First-principles data

HSE12s run on CaZrCo2 [#123] finished: computed Eg = 0.00 eV
PET-OMat-S (machine-learned potential) run on Sc4Bi2AsTe [#65] (remark: without LO-TO splitting) finished: maximum zone-center phonon frequency (no LO-TO splitting) = 239 cm-1
r2SCAN meta-GGA run on Pb2SnCdSe4 [#6], at the lattice parameters of Pb2SnZnSe4 finished: wavenumber of the lowest-lying optical phonon at the Brillouin zone centre (negative if imaginary) = 19.38 cm-1, one-third of the trace of the high-frequency dielectric tensor = 8.758, isotropically averaged refractive index n(λ → ∞) = 2.959
MACE-MPA-0 (machine-learned potential) run on TaNbAsP3 [#8] (remark: without LO-TO splitting) finished: maximum zone-center phonon frequency (no LO-TO splitting) = 339 cm-1
evGW@r2SCAN run on AlInPSb [#8] finished: computed Eg = 1.54 eV
r2SCAN+D3(BJ)-ATM run on LiTaS3 [R3c] finished: wavenumber of the lowest-lying optical phonon at the Brillouin zone centre (negative if imaginary) = 55.22 cm-1
r2SCAN meta-GGA run on Cd2HgSe3 [Cc], -0.75% biaxial strain in the (001) plane finished: cell length a = 7.475 Å, cell parameter along the b axis = 12.95 Å, cell parameter along the c axis = 7.576 Å, density ρ = 6.357 g cm⁻³, nearest-neighbor distance averaged over all atoms = 2.650 Å, smallest first-neighbour distance of mercury = 2.669 Å
r2SCAN+SOC run on Lu3C2 [#164] finished: computed Eg = 0.00 eV
DFT (PBEsol) run on Be2CdZn2S5 [#160], under 16 GPa pressure (remark: without LO-TO splitting) finished: maximum zone-center phonon frequency (no LO-TO splitting) = 713 cm-1
HSE03+SOC run on CaZrIr [P4/nmm] finished: computed Eg = 0.00 eV
r2SCAN meta-GGA run on La3AlS [Pm-3m] finished: density ρ = 4.783 g cm⁻³, nearest-neighbor distance averaged over all atoms = 2.971 Å, cell length a = 5.487 Å, average Al-site bond length (12 nearest neighbors) = 3.880 Å
r2SCAN meta-GGA run on Be3CdZn2Te6 [#156] finished: mean atomic volume = 26.6 A^3/atom